DFT results

With harmonic transition-state theory on optB88-vdW//rev-vdW-DF2, we obtain for the reaction CCO* → C2* + O* on Ru(0001) precovered with 13.8 O per nm² (1.02 nm² cell) (remark: the same calculation in rev-vdW-DF2 missed its lab check on clean surfaces' barriers) a log10 of the forward rate coefficient in s⁻¹ at 200 °C of -34.6, a log10 of the forward rate coefficient in s⁻¹ at 300 °C of -26.5, a log10 of the forward rate coefficient in s⁻¹ at 400 °C of -20.7 and a log10(k_rev/s⁻¹) at 300 °C, per site at unit coverages of 6.5. With harmonic transition-state theory on optB88-vdW//rev-vdW-DF2, we obtain for CH3C(CH)O(a) → CH3CO(a) + CH(a) on the iridium (211) surface (remark: the same calculation in rev-vdW-DF2 missed its lab check on barriers) a log10 of the forward rate coefficient in s⁻¹ at 200 °C of 1.6, a log10 of the forward rate coefficient in s⁻¹ at 300 °C of 3.5, a log10 of the forward rate coefficient in s⁻¹ at 400 °C of 4.9 and a log10(k_rev/s⁻¹) at 300 °C, per site at unit coverages of -1.2. Calculations on CCHCHCHCCHCH2CO(a) → CH2CHCCHCHCHC(a) + CO(a) on the rhodium (111) surface with harmonic transition-state theory on rev-vdW-DF2 (remark: this method missed its lab check on barriers) yield a log10 of the forward rate coefficient in s⁻¹ at 200 °C of 5.1, a log10 of the forward rate coefficient in s⁻¹ at 300 °C of 6.6, a log10 of the forward rate coefficient in s⁻¹ at 400 °C of 7.7 and a log10(k_rev/s⁻¹) at 300 °C, per site at unit coverages of -2.4. Calculations on the reaction MoO2(C2H4)I* → MoO2I* + C2H4* on Mo(110) with harmonic transition-state theory on r2SCAN+rVV10//rev-vdW-DF2 (remark: the same calculation in rev-vdW-DF2 missed its lab check on barriers) yield a log10 of the forward rate coefficient in s⁻¹ at 200 °C of 5.6, a log10 of the forward rate coefficient in s⁻¹ at 300 °C of 6.9 and a log10 of the forward rate coefficient in s⁻¹ at 400 °C of 7.8. With harmonic transition-state theory on rev-vdW-DF2, we obtain for the surface reaction SiCl3N(C(CH3)(NCH(CH3)2))(CH(CH3)2)(ads) → SiCl2N(C(CH3)(NCH(CH3)2))(CH(CH3)2)(ads) + Cl(ads) on NiSi(111) with Ni/Si termination (remark: this method missed its lab check on barriers; a lower, chelated state may have been missed) a log10 of the forward rate coefficient in s⁻¹ at 200 °C of 6.4, a log10 of the forward rate coefficient in s⁻¹ at 300 °C of 7.4 and a log10 of the forward rate coefficient in s⁻¹ at 400 °C of 8.2.